r2SCAN meta-GGA predicts that AgSbSn2 in P4/mmm has a V/N of 24.5 Å^3/atom.